First-principles data

Calculations on In_Sn (next to 1 Ge and 3 Sn) in ordered Sn0.4Ge0.6 [Cm] (12.5% In) with LDA yield a density of states within about 0.4 eV of the Fermi energy of 0.139 states/eV per atom.

With LDA, we obtain for W2TiVS5Te3 [Cm] (remark: doubtful) a density of states within about 0.4 eV of the Fermi energy of 0.516 states/eV per atom.

Calculations on Ge5C [P3m1] with SCAN yield a density of states within about 0.4 eV of the Fermi energy of 0.095 states/eV per atom.

Calculations on Cu_i^{0} in Ge7C [P-43m] (32-atom cell) with PBEsol (remark: doubtful) yield a density of states within about 0.4 eV of the Fermi energy of 0.179 states/eV per atom.

With PBE, we obtain for O_N in WC-type niobium nitride (1 in 18) a density of states within about 0.4 eV of the Fermi energy of 0.095 states/eV per atom.

Calculations on D022 TaGa3 with LDA yield a density of states within about 0.4 eV of the Fermi energy of 0.263 states/eV per atom.

With PW91, we obtain for a neutral W vacancy in W2B [I4/mcm] (under -2% of biaxial strain in the (001) plane, 24-atom cell) a density of states within about 0.4 eV of the Fermi energy of 0.473 states/eV per atom.

Calculations on costibite cobalt antimony sulfide with PBEsol yield a density of states within about 0.4 eV of the Fermi energy of 0.258 states/eV per atom.

With r2SCAN, we obtain for V_N^{0} (next to 1 Nb and 5 Ti) in Ti3NbN4 [P4/mmm] (32-atom cell) a density of states within about 0.4 eV of the Fermi energy of 0.439 states/eV per atom.

Calculations on SnGe4C [Cm] with PBEsol yield a density of states within about 0.4 eV of the Fermi energy of 0.144 states/eV per atom.

With r2SCAN, we obtain for Ti3CN2 [C2/m] a density of states within about 0.4 eV of the Fermi energy of 0.343 states/eV per atom.

With PBE, we obtain for SrMgInAg [I4/mmm] a density of states within about 0.4 eV of the Fermi energy of 0.481 states/eV per atom.

With PBE, we obtain for Zn_Ga in Ti2Ga [P6_3/mmc] (1 in 12) a density of states within about 0.4 eV of the Fermi energy of 1.122 states/eV per atom.

Calculations on V_Y^{0} in a sheet of YCI (24-atom cell) with LDA yield a density of states within about 0.4 eV of the Fermi energy of 0.229 states/eV per atom.

Calculations on Si3C [P3m1] with GFN1-xTB (tight binding) yield a density of states within about 0.4 eV of the Fermi energy of 0.180 states/eV per atom.

Calculations on Si_As in silver thioarsenate [P-43m] (1 in 4) with PBE (remark: doubtful) yield a density of states within about 0.4 eV of the Fermi energy of 0.234 states/eV per atom.